According to r2SCAN+rVV10 on rev-vdW-DF2 geometries, an ordered monolayer of the thiol C6HF5S (R-SH → RS* + H*, R = pentafluorophenyl, H* on a surface anion) on bare AlN(10-10) surface (coverage 2.59 molecules nm⁻², 2 per surface cell) (remark: this kind of calculation missed its lab check; such changes were mostly too negative) has a ΔΦ (vacuum level shift, no band bending) of 0.48 eV. At the r2SCAN+rVV10 level, the reaction B2H6 → H* + B2H5* (dissociative adsorption) on clean tantalum (110) surface (1.23 nm² slab cell) (remark: other bonds change too) shows a ΔZPE of reaction (separated reactants → product) of -0.27 eV.